{"compound": "α-cristobalite SiO2(101) with 4.9 Si-H per nm²", "system": "recoil ejection of O from the surface, kick along the outward normal to the O atom, which has 2 O-Si bonds to the surface and lies 1.34 Å below the highest atom, 1.63 nm² cell at 0 K, one trajectory after a recoil of 12.53 eV", "method": "r2SCAN molecular dynamics", "normal component of the O kinetic energy after 4.49 fs [eV]": 10.72, "normal component of the O kinetic energy after 9.61 fs [eV]": 7.10, "normal component of the O kinetic energy after 15 fs [eV]": 4.19, "normal component of the O kinetic energy after 23.51 fs [eV]": 2.16, "normal component of the O kinetic energy after 34.95 fs [eV]": 1.14, "normal component of the O kinetic energy after 51.24 fs [eV]": 0.50}
{"compound": "fluorinated monoclinic ZrO2(001), with 7.5 bridging F per nm²", "system": "recoil ejection of O from the surface, kick along the outward normal to the O atom, which has 2 O-Zr bonds to the surface and lies 0.22 Å below the highest atom, 1.07 nm² cell at 0 K, one trajectory after a recoil of 10.43 eV", "method": "r2SCAN molecular dynamics", "normal component of the O kinetic energy after 4.94 fs [eV]": 8.61, "normal component of the O kinetic energy after 10.75 fs [eV]": 5.32, "normal component of the O kinetic energy after 16.94 fs [eV]": 3.45, "normal component of the O kinetic energy after 25.94 fs [eV]": 2.32, "normal component of the O kinetic energy after 36.87 fs [eV]": 1.53, "normal component of the O kinetic energy after 49.99 fs [eV]": 1.07}
{"compound": "bare monoclinic HfO2(-111)", "system": "recoil ejection of O from the surface, kick along the outward normal to the O atom, which has 3 O-Hf bonds to the surface and lies 0.46 Å below the highest atom, 1.31 nm² cell at 0 K, one trajectory after a recoil of 10.77 eV", "method": "r2SCAN molecular dynamics", "normal component of the O kinetic energy after 4.81 fs [eV]": 9.59, "normal component of the O kinetic energy after 10.15 fs [eV]": 6.87, "normal component of the O kinetic energy after 15.52 fs [eV]": 4.47, "normal component of the O kinetic energy after 23.76 fs [eV]": 2.64, "normal component of the O kinetic energy after 33.86 fs [eV]": 1.93, "normal component of the O kinetic energy after 43.55 fs [eV]": 1.48}